Calculated properties

Cs2SCl4Br2 (I4/mmm)
functional: PBEsol
remark: without LO-TO splitting
highest-frequency Γ mode without LO–TO splitting: 334 cm-1

rhombohedral Cl2GeY2 (R-3m)
functional: vdW-DF2
remark: without LO-TO splitting
highest-frequency Γ mode without LO–TO splitting: 231 cm-1

tetragonal Ga2ScZn2 (I4/mmm)
functional: MACE-MPA-0 (machine-learned potential)
remark: without LO-TO splitting
highest-frequency Γ mode without LO–TO splitting: 269 cm-1

orthorhombic Co5FeMn6 (Immm)
functional: PBEsol
remark: without LO-TO splitting
highest-frequency Γ mode without LO–TO splitting: 312 cm-1

BaZnIn (C2/m)
functional: PET-OMat-S (machine-learned potential)
remark: doubtful: it relaxed to a cell whose proportions differ from the given one's by over 8%; without LO-TO splitting
highest-frequency Γ mode without LO–TO splitting: 135 cm-1

tetragonal MoPd7 (I4/mmm)
functional: MEAM (force field)
remark: without LO-TO splitting
highest-frequency Γ mode without LO–TO splitting: 229 cm-1

hexagonal C2GaGeSc4 (P-6m2)
functional: MACE-MPA-0 (machine-learned potential)
remark: without LO-TO splitting
highest-frequency Γ mode without LO–TO splitting: 453 cm-1

orthorhombic Ag2AsS3 (Imm2)
functional: PBEsol
remark: without LO-TO splitting
highest-frequency Γ mode without LO–TO splitting: 359 cm-1

tetragonal Ag7Cu3 (P4/mmm)
functional: PBEsol
remark: without LO-TO splitting
highest-frequency Γ mode without LO–TO splitting: 227 cm-1

tetragonal Al2CuIrRu2 (P4/mmm)
functional: PET-MAD-S 1.6 (machine-learned potential)
remark: without LO-TO splitting
highest-frequency Γ mode without LO–TO splitting: 387 cm-1

tetragonal FrK2NbO4 (I-42m)
functional: PET-MAD-S 1.6 (machine-learned potential)
remark: without LO-TO splitting
highest-frequency Γ mode without LO–TO splitting: 780 cm-1

trigonal AgAu2InSb (P3m1)
functional: MACE-MPA-0 (machine-learned potential)
remark: doubtful: it relaxed to a cell whose proportions differ from the given one's by over 8%; without LO-TO splitting
highest-frequency Γ mode without LO–TO splitting: 110 cm-1

monoclinic Ir6MnTi5 (P2/m)
functional: PBEsol
remark: not the ground state; without LO-TO splitting
highest-frequency Γ mode without LO–TO splitting: 373 cm-1

monoclinic Ir2La4Rh (C2/m)
functional: PET-OMat-S (machine-learned potential)
remark: without LO-TO splitting
highest-frequency Γ mode without LO–TO splitting: 142 cm-1

hexagonal ordered HfAs0.5P0.5 (P63/mmc)
functional: PET-MAD-S 1.6 (machine-learned potential)
remark: without LO-TO splitting
highest-frequency Γ mode without LO–TO splitting: 389 cm-1

monoclinic GeMnNi4 (C2/m)
functional: PBEsol
remark: without LO-TO splitting
highest-frequency Γ mode without LO–TO splitting: 308 cm-1